Computed values

At the PBE level, CoNiB2 [Amm2, No. 38] shows a DOS within ~0.2 eV of EF of 0.512 states/eV per atom and a mean Fermi speed of 3.304 10⁵ m/s.
At the PBE level, the (11-20) surface of RuIr [P-6m2] (5.5 Å film) shows a DOS within ~0.2 eV of EF of 1.653 states/eV per atom.
At the r²SCAN level, a (100) slab of LaCuAl3 [I4mm, No. 107] (8.5 Å thin film) shows a DOS within ~0.2 eV of EF of 0.564 states/eV per atom.
According to rev-vdW-DF2, a free-standing 2D crystal of HfNbS4 [P2/m, No. 10] (number of layers: 4) (remark: doubtful) has a DOS within ~0.2 eV of EF of 0.425 states/eV per atom.
At the r²SCAN level, a (100) slab of Hf3NbN4 [C2/m, No. 12] (15.5 Å thin film) shows a DOS within ~0.2 eV of EF of 0.404 states/eV per atom.
According to PBE, a (100) slab of TiVO4 [I-4m2, No. 119] (5.7 Å thin film) has a DOS within ~0.2 eV of EF of 0.255 states/eV per atom, a spin polarization near the Fermi level of 75.06 % and a max. atomic spin moment ms of 0.849 μ_B.
At the PBE level, a (010) slab of ZrSi2-type HfGe2 (22.1 Å thin film) shows a DOS within ~0.2 eV of EF of 0.294 states/eV per atom.
At the PBEsol level, the (010) surface of WMoGeSi3 [Amm2] (9.1 Å film) shows a DOS within ~0.2 eV of EF of 0.512 states/eV per atom.
According to LDA, the (11-20) surface of AuCuSnBi [P3m1] (4.4 Å film) has a DOS within ~0.2 eV of EF of 0.350 states/eV per atom.
At the PW91 level, a (100) slab of Ti2WSi6 [C2/m, No. 12] (8.1 Å thin film) shows a DOS within ~0.2 eV of EF of 0.468 states/eV per atom.
According to RPBE, PtPdGeSi [P2_1/m, No. 11] has a DOS within ~0.2 eV of EF of 0.254 states/eV per atom.
According to PBEsol, a film with its surfaces parallel to the (110) planes of CoPt (thickness of about 11 Å, with substitution of the outermost Pt by Al) has a DOS within ~0.2 eV of EF of 1.324 states/eV per atom and a max. atomic spin moment ms of 1.710 μ_B.
At the PBE level, a (100) slab of ordered Ta0.5Nb0.5N [Imm2, No. 44] (4.4 Å thin film) shows a DOS within ~0.2 eV of EF of 0.850 states/eV per atom.
According to LDA, O3-LiMoO2 has a DOS within ~0.2 eV of EF of 0.249 states/eV per atom and a mean Fermi speed of 6.765 10⁵ m/s.
According to PBEsol, the (010) surface of CoV2Se4 [C2/m] (6.7 Å film) has a DOS within ~0.2 eV of EF of 0.715 states/eV per atom.
At the PBEsol level, CoZnTe2 [R3m, No. 160] shows a DOS within ~0.2 eV of EF of 0.669 states/eV per atom, a mean Fermi speed of 3.506 10⁵ m/s, a spin polarization near the Fermi level of -11.32 % and a max. atomic spin moment ms of 1.248 μ_B.